1. tetragonal TaV2W2Si10 (tantalum vanadium tungsten silicide) (space group I4/mmm), Ge_Si (next to 5 Si, 4 V and 1 W), with 5% germanium: rev-vdW-DF2 DOS near E_F (about ±0.4 eV) 0.290 states/eV per atom
2. tetragonal Rh2AgZn3 intermetallic (space group P4/mmm), neutral Ag_Rh, calculated in a cell of 24 atoms: TM DOS near E_F (about ±0.4 eV) 0.284 states/eV per atom
3. orthorhombic Lu2Pt intermetallic (space group Pnma), (010)-oriented surface, 4.6 Å thick film: HSE06 DOS near E_F (about ±0.4 eV) 0.438 states/eV per atom
4. monoclinic W5Mo7 intermetallic (space group P2/m), neutral V_Mo (site 2 of 4), calculated in a cell of 24 atoms: vdW-DF-cx DOS near E_F (about ±0.4 eV) 0.587 states/eV per atom
5. hexagonal close-packed Ti: WC DOS near E_F (about ±0.4 eV) 1.355 states/eV per atom
6. monoclinic Pd3RhNi intermetallic (space group Cm): r2SCAN DOS near E_F (about ±0.4 eV) 1.086 states/eV per atom, spin polarization near E_F -47.77 %, largest local spin magnetic moment μ_spin 1.209 μB, formation energy referenced to the I4/m phases of Rh4Ni and Pd4Ni 29.61 meV per atom
7. tetragonal Zr4NbC4 (zirconium niobium carbide) (space group I4/m), Ti_Zr, 1 of 16 replaced: PBEsol DOS near E_F (about ±0.4 eV) 0.411 states/eV per atom
8. tetragonal Y2ScInO (yttrium scandium indium oxide) (space group P4/mmm), neutral V_O, calculated in a cell of 30 atoms: MS0 DOS near E_F (about ±0.4 eV) 0.728 states/eV per atom
9. cubic MgScCu4 intermetallic (space group F-43m): LDA DOS near E_F (about ±0.4 eV) 0.509 states/eV per atom
10. tetragonal Al8Si (aluminum silicide) (space group I4/mmm), Cd_Al (next to 10 Al and 2 Si), 1 of 64 replaced: HSE06 DOS near E_F (about ±0.4 eV) 0.362 states/eV per atom
11. trigonal Sc3Zn2Ga intermetallic (space group P-3m1): PBEsol DOS near E_F (about ±0.4 eV) 0.728 states/eV per atom
12. Ir2Co2PtAl5 (space group C2/m): r2SCAN DOS near E_F (about ±0.4 eV) 0.343 states/eV per atom
13. NbWTe4 (space group P-3m1): HSE06 (remark: doubtful: a reported test of magnetic order or of stability may not show what is said of it) DOS near E_F (about ±0.4 eV) 0.374 states/eV per atom
14. orthorhombic SrPtAgGa2 intermetallic (space group Cmme): r2SCAN+rVV10 DOS near E_F (about ±0.4 eV) 0.496 states/eV per atom
15. hexagonal ZrFe6P4 (zirconium iron phosphide) (space group P-6m2), neutral V_Fe (4-fold site), calculated in a cell of 33 atoms: WC DOS near E_F (about ±0.4 eV) 0.777 states/eV per atom
16. Sc4BiTe3 (space group I4/mmm), In substituting for Bi, 1 in 4: HISS DOS near E_F (about ±0.4 eV) 0.460 states/eV per atom